Simulation summary

Formula  Case  Method  Remark  Result
bare Cu(111)  ordered monolayer of the alcohol C8H18O (R-OH → RO* + ½ H2, R = octyl), 4.55 molecules per nm², 1 per cell  optB88-vdW on rev-vdW-DF2 geometries  this kind of calculation missed its lab check; such changes were mostly too negative; noisy by about 0.05 eV  ΔWF upon coating -1.56 eV
bare (0001)-oriented α-Al₂O₃ substrate  ordered monolayer of the thiol C6H5F9S (R-SH → RS* + H*, R = 1H,1H,2H,2H-perfluorohexyl, H* on a surface anion), 3.41 molecules per nm², 2 per cell  r2SCAN+rVV10 on rev-vdW-DF2 geometries  this kind of calculation missed its lab check; such changes were mostly too negative  work function change upon coating (vacuum level shift, no band bending) 1.22 eV